formula	symmetry	case	functional	remark	result
TiSi₂ (titanium silicide)	#180	brittle cleavage parallel to the (011̄2) crystallographic plane, C40 structure, cut between atomic planes 0.44 Å apart, with 1 Si per cell outermost on one side and 2 Si per cell on the other	r2SCAN meta-GGA	r2SCAN probably overstates the clean faces' magnetism	rigid decohesion energy at an opening of 0.15 Å 0.129 J m⁻²; rigid decohesion energy at an opening of 0.3 Å 0.447 J m⁻²; rigid decohesion energy at an opening of 0.45 Å 0.869 J m⁻²; rigid decohesion energy at an opening of 0.6 Å 1.332 J m⁻²; rigid decohesion energy at an opening of 0.8 Å 1.943 J m⁻²; rigid decohesion energy at an opening of 1.05 Å 2.619 J m⁻²
CuBe intermetallic	#221	brittle cleavage parallel to the (211) crystallographic plane, cleaved between atomic layers 1.09 Å apart, each surface terminated by both Cu and Be	r2SCAN meta-GGA	-	rigid decohesion energy at an opening of 1.4 Å 3.220 J m⁻²; rigid decohesion energy at an opening of 1.9 Å 3.942 J m⁻²; rigid decohesion energy at an opening of 2.6 Å 4.427 J m⁻²; rigid decohesion energy at an opening of 3.6 Å 4.657 J m⁻²; ideal work of separation (rigid, fully separated) 4.731 J m⁻²
CoSi₂ (cobalt silicide)	#225	(111) cleavage through a layer of substitutional Al on Co sites, fluorite-type structure, 2.05 Al per nm² (1 per 4 primitive surface cells), charge-neutral cell, cleaved between atomic planes 1.53 Å apart, Si-terminated on both sides	r2SCAN meta-GGA	-	ideal work of separation (rigid, fully separated) 3.259 J m⁻²
Bi2Se3	R-3m	cleavage on the (0001) plane, tetradymite structure, cut between atomic planes 2.80 Å apart, with Se outermost on both sides	r2SCAN+rVV10	-	rigid decohesion energy at an opening of 0.15 Å 0.005 J m⁻²; rigid decohesion energy at an opening of 0.3 Å 0.016 J m⁻²; rigid decohesion energy at an opening of 0.45 Å 0.032 J m⁻²; rigid decohesion energy at an opening of 0.6 Å 0.049 J m⁻²; rigid decohesion energy at an opening of 0.8 Å 0.075 J m⁻²; rigid decohesion energy at an opening of 1.05 Å 0.106 J m⁻²
Ru	P63/mmc	cleavage on the (11-22) plane, cut between atomic planes 1.14 Å apart	r2SCAN meta-GGA	-	rigid decohesion energy at an opening of 0.15 Å 0.205 J m⁻²; rigid decohesion energy at an opening of 0.3 Å 0.691 J m⁻²; rigid decohesion energy at an opening of 0.45 Å 1.309 J m⁻²; rigid decohesion energy at an opening of 0.54 Å 1.702 J m⁻²; rigid decohesion energy at an opening of 0.6 Å 1.965 J m⁻²; rigid decohesion energy at an opening of 0.8 Å 2.814 J m⁻²
BeO (beryllium oxide)	#186	brittle cleavage parallel to the (0001) crystallographic plane, wurtzite, cleaved between planes 1.65 Å apart, Be-terminated on one face and O-terminated on the other	r2SCAN meta-GGA	-	rigid decohesion energy at an opening of 1.4 Å 6.687 J m⁻²; rigid decohesion energy at an opening of 1.9 Å 8.295 J m⁻²; rigid decohesion energy at an opening of 2.6 Å 9.213 J m⁻²; rigid decohesion energy at an opening of 3.6 Å 9.537 J m⁻²
MoSi₂ (molybdenum silicide)	#139	(001) cleavage through a layer of substitutional Al on Mo sites, C11b structure, 2.44 Al per nm² or 1 per 4 primitive cells of the plane, charge-neutral cell, cleaved between atomic planes 1.33 Å apart, Si-terminated on both sides	r2SCAN meta-GGA	-	rigid decohesion energy at an opening of 0.25 Å 0.367 J m⁻²; rigid decohesion energy at an opening of 0.45 Å 0.947 J m⁻²; rigid decohesion energy at an opening of 0.54 Å 1.232 J m⁻²; rigid decohesion energy at an opening of 0.65 Å 1.580 J m⁻²; rigid decohesion energy at an opening of 0.9 Å 2.321 J m⁻²; rigid decohesion energy at an opening of 1.4 Å 3.382 J m⁻²
Ir	#225	(111) cleavage through a layer of interstitial F, F coverage 3.91 atoms nm⁻² or 1 per 4 primitive 1×1 cells, no net cell charge, cleavage through a 2.22 Å interlayer gap	r2SCAN meta-GGA	r2SCAN probably overstates the clean faces' magnetism	rigid decohesion energy at an opening of 0.25 Å 0.181 J m⁻²; rigid decohesion energy at an opening of 0.45 Å 0.468 J m⁻²; rigid decohesion energy at an opening of 0.49 Å 0.530 J m⁻²; rigid decohesion energy at an opening of 0.65 Å 0.774 J m⁻²; rigid decohesion energy at an opening of 0.9 Å 1.109 J m⁻²; rigid decohesion energy at an opening of 2.2 Å 1.887 J m⁻²